Computed values

adsorbate-free W (110) facet, surface W atom (bonded to H and 10 W, and to C of the adsorbate; level with the adsorbate-free surface's top heavy atom; one of 2 alike) beside the adsorbed product of the step InMe3 → InMe2* + Me*, θ = 0.88 nm⁻² by r2SCAN ΔSCF on r2SCAN+rVV10 geometries (remark: its lab check passed, but had no case like this; the product may have lower forms) -> W 4f7/2 BE (vs. EF, one-point calibration to experiment) 31.24 eV, W 4f7/2 core-level shift with respect to the substrate line -0.15 eV, initial-state contribution to the W 4f7/2 core-level shift relative to the substrate peak 0.02 eV, final-state contribution to the W 4f7/2 core-level shift relative to the substrate peak -0.17 eV